First-principles data

formula; symmetry; method; remark; result
BiC₂InY₆; Fm3̄m; MACE-MPA-0 (machine-learned potential); -; "shear modulus (Hill average) 54.25 GPa; Young's modulus (Hill average) 132.9 GPa; elastic constant C11 154.1 GPa; elastic constant C12 43.87 GPa; elastic constant C44 53.68 GPa; highest zone-centre vibration of the computed cell 428.6 cm⁻¹"
AgAlF₆Tl₂; Fm3̄m; HLE16; -; calculated smallest direct gap 6.018 eV
La₂NiO₂; I4/mmm; r²SCAN; doubtful: the cell's symmetry or starting geometry may have kept it from a lower structure; lowest optical phonon at the zone centre (negative if imaginary) 97.71 cm⁻¹
MgNaO₂Rb; C2/c; GW (G0W0 from HSE06); -; calculated band gap 5.5 eV